Simulation summary

| Crystal | System | Theory | Result |
|---|---|---|---|
| gaseous TiCl4(OMe2)⁺ | doublet, cation of: tetrachloro(dimethyl ether)titanium | ωB97X-D3(BJ) | largest Cl–Ti–O bond angle 151 deg |
| gaseous TiCl3(OAc)⁺ | doublet, cation of: (acetato)trichlorotitanium | ωB97X-D3(BJ) | largest Cl–Ti–O bond angle 137 deg; angle between two Ti–O bonds 67 deg |